DFT results

| Compound | Case | Functional | Remark | Result |
|---|---|---|---|---|
| F on O's site in amorphous InGaZnO4 (cooled at 3 K/ps) | at an O site originally bonded to Zn at 2.02 Å, In at 2.07 Å, Zn at 2.10 Å, In at 2.12 Å | hybrid DFT (HSE06) | a learned potential made the glass; not checked against measurements; one site in one model; includes a lasting rearrangement of the glass | Fermi level, counted upwards from the conduction band minimum, at which the ion takes two electrons and parts into a neutral O vacancy and a distant ion (charge +1) 0.67 eV |
| monoclinic HfO$_{2}$ | N-Ti pair ($\mathrm{N_{i}}$–$\mathrm{Ti_{Hf}}$), μ$_{tot}$(q = +2) = 1 μB, μ$_{tot}$(q = +1) = 0 μB | DD-r2SCAN | a lower electronic state was found; such values missed their lab check | luminescence band width at 0 K for capture of an electron by the defect with charge +2 0.44 eV |
| wurtzite Al$_{0.67}$Sc$_{0.33}$N(0001) film sandwiched between Ti-terminated TiN(111) electrodes under short-circuit conditions | 8 cation planes thick, ordered alloy with zigzag chains of the rarer cation, rock-salt TiN strained to fit the film, abrupt single-domain model, polarized from bottom to top, with one added H atom in the layer of cation plane 7 from the bottom, one per 55 Å², neutral cell | r2SCAN+rVV10 | not checked against measurements; the electrode is strained by up to 5.6% | formation energy of the added H, relative to H$_{2}$ at 0 K, uncorrected 0.86 eV; ΔN$_{e}$ (Bader, defect to bottom electrode's own atoms) 0.11; Bader electron transfer from the defect to the top electrode atoms 0.00; Bader charge of the added H 0.35 e |
| amorphous In-Zn oxide (In:Zn = 1:2) | Zn atom (bonded to 5 O; to 4 O without the defect; 3.85 Å from the defect) at an O vacancy (charge +2; the missing O was bonded to 1 In and 3 Zn; nearest metals Zn at 1.6 Å, Zn at 2.2 Å, Zn at 2.2 Å, In at 3.2 Å and In at 3.3 Å) | HSE06 on r2SCAN geometries | such values missed their lab check; a learned potential made the glass; includes a lasting rearrangement of the glass | ⁶⁷Zn NQCC (C_Q) -23.5 MHz |
| bare Al(111) | Si atom (bonded to 4 O) of intact adsorbed Si(OEt)4, coverage 0.91 per nm² | PBEsol ΔSCF on r2SCAN+rVV10 geometries | its lab check passed, but had no case like this; the hole is probably overscreened in this small cell | BE(Si 2p3/2) relative to the Fermi edge with single-line experimental calibration 103.50 eV |
| gas-phase oxidative addition Mo(EtCp)2 + SiH4 → MoH(EtCp)2(SiH3) | - | ωB97M-V//ωB97X-D3(BJ) | this method missed its lab check on activation energies; spin-contaminated | H(TS) − H(separated reactants) at 298 K on the singlet (S = 0) surface 38.5 kJ/mol |
| polar orthorhombic (Pca21) Hf0.5Zr0.5O2 with Mg on 6.25% of the cation sites and compensating vacancies on 3.12% of the O sites | (001) film at +2% biaxial strain, one quasi-random Hf15Zr15Mg2O62 cell, uniform polarization reversal with oxygen crossing the cation planes, through Pbcm | r2SCAN+rVV10 | - | mean anion shift relative to the cation sublattice 0.764 Å; effective anion charge averaged over the switching path -2.04 e |
| non-crystalline Ga-Zn oxide of metal composition Ga:Zn = 1:5 | Zn atom (with a share of the trapped electrons; neighbours O at 1.99, 2.15 and 2.15 Å; nearest metal Zn at 2.42 Å; 1.63 Å from the defect) at an O vacancy (charge 0; the missing O was bonded to 1 Ga and 2 Zn; nearest metals Zn at 1.6 Å, Zn at 1.6 Å, Ga at 2.4 Å, Zn at 2.7 Å and Zn at 2.8 Å) | LAK on r2SCAN geometries | such values missed their lab check; a learned potential made the glass | ⁶⁷Zn NQCC (C_Q) -17.7 MHz; quadrupolar asymmetry 0.66 |